DFT results

- ReRu (space group Pmma): isotropic Eliashberg theory in PBEsol isotropic Migdal–Eliashberg critical temperature 1.5 K
- SrPtGe2As (space group I4mm): isotropic Eliashberg theory in PBEsol isotropic Migdal–Eliashberg critical temperature 0.0 K